{"formula": "native molybdenum oxide, modeled as amorphous MoO3 with 4.1 OH groups per nm², compared with amorphous SiO2 with 4.1 OH groups per nm²", "case": "initial uptake of RuO4 with no inhibitor, precursor at 10 Pa", "xc": "transition-state theory on rev-vdW-DF2//r²SCAN+rVV10 (no better than guessing on published processes)", "remark": "this method missed its lab check on sticking probabilities; first steps on ideal surfaces, not a film's selectivity; one patch of a glass that a learned potential made; the limits are for a further step that takes 1 s or no time; the slab has a lower form; this approach missed its lab check on selectivity; uptake on oxidised Mo is rough", "lower limit of log10 of the uptake rate on oxidised Mo over that on SiO2 at 150 °C": -10.6, "lower limit of log10 of the uptake rate on oxidised Mo over that on SiO2 at 250 °C": -10.8, "lower limit of log10 of the uptake rate on oxidised Mo over that on SiO2 at 350 °C": -10.9, "upper limit of the base-10 logarithm of the uptake rate on oxidised molybdenum relative to SiO2 at 150 °C": 14.8, "upper limit of the base-10 logarithm of the uptake rate on oxidised molybdenum relative to SiO2 at 250 °C": 14.6, "upper limit of the base-10 logarithm of the uptake rate on oxidised molybdenum relative to SiO2 at 350 °C": 14.5}